Calculated properties

Q: What does PBE+D3(BJ) give for monoclinic WMoS4 [No. 6]?
A: The density ρ is 6.417 g/cm^3, the average nearest-neighbor distance is 2.409 Å, the lattice constant a is 5.686 Å, the unit-cell edge length b is 3.187 Å, the c is 11.65 Å and the angle between the a and c axes of the conventional cell is 90.01 °.

Task: estimate the GGA-PBE result for tetragonal Ga3NAs2 [No. 119].
Answer: density ρ 5.385 g/cm^3, average nearest-neighbor distance 2.278 Å, lattice constant a 3.803 Å, c 15.90 Å and mean first-shell distance at the Ga site 2.278 Å

Task: estimate the rev-vdW-DF2 result for rock salt lead selenide (+3% axial strain in the [110] direction).
Answer: density ρ 8.012 g/cm^3, average nearest-neighbor distance 3.081 Å, distance from lead to the closest atom in its first coordination shell 3.081 Å, maximum first-shell bond length around lead 3.104 Å and mean strain normal to the load axis -0.950 %
Experimentally, unstrained PbSe (rock salt, Fm-3m) has a density of 8.26 g/cm³.

Task: estimate the GGA-PBEsol result for Cd4SSe2Te [P3m1] (P3m1 order with 10% unlike pairs).
Answer: density ρ 5.537 g/cm^3, average nearest-neighbor distance 2.628 Å, lattice constant a 4.330 Å and c 28.34 Å

Q: What does DFT-LDA give for rhombohedral copper stannate [No. 148]?
A: The density ρ is 7.002 g/cm^3, the average nearest-neighbor distance is 2.018 Å, the lattice constant a is 5.254 Å, the c is 13.70 Å and the average of the 6 shortest interatomic distances from the Cu site is 2.082 Å.

Task: estimate the GGA-PBE result for orthorhombic NaLaTi2Se6 [No. 38].
Answer: density ρ 4.709 g/cm^3, average nearest-neighbor distance 2.551 Å, lattice constant a 9.869 Å, unit-cell edge length b 7.070 Å, c 7.393 Å and average of the 2 shortest interatomic distances from the Se site 2.560 Å

Task: estimate the GGA-PBEsol result for hexagonal PtTe [No. 194].
Answer: density ρ 12.53 g/cm^3, average nearest-neighbor distance 2.788 Å, lattice constant a 4.221 Å, c 5.545 Å and shortest distance between platinum and a neighbouring atom 2.773 Å
As measured, it has a = 4.138, c = 5.461 Å (NiAs type).

Task: estimate the GGA-PBE result for rhombohedral Pb5Zr3Hf2O15 [No. 160].
Answer: density ρ 8.514 g/cm^3, average nearest-neighbor distance 2.126 Å, lattice constant a 5.912 Å, c 36.86 Å and mean first-shell distance at the Hf site 2.081 Å

Task: estimate the DFT-LDA result for cubic PtGeAs [No. 216].
Answer: density ρ 10.54 g/cm^3, average nearest-neighbor distance 2.598 Å, lattice constant a 5.999 Å and average of the 8 shortest interatomic distances from the Pt site 2.598 Å

Task: estimate the GGA-PBE result for orthorhombic SnHfO4 [No. 65].
Answer: density ρ 7.860 g/cm^3, average nearest-neighbor distance 2.093 Å, lattice constant a 6.853 Å, unit-cell edge length b 6.903 Å, c 3.226 Å and average of the 6 shortest interatomic distances from the Hf site 2.101 Å

Task: estimate the DFT-LDA result for tetragonal Cs2AgYF6 [No. 123] (P4/mmm atomic arrangement with 67% mixed pairs).
Answer: density ρ 5.216 g/cm^3 and average nearest-neighbor distance 2.340 Å

Q: What does GGA-PBEsol give for K2Ge2Cl3Br3 [P-4m2]?
A: The density ρ is 3.190 g/cm^3, the average nearest-neighbor distance is 2.839 Å, the lattice constant a is 5.291 Å, the c is 10.59 Å and the average of the 12 shortest interatomic distances from the K site is 3.743 Å.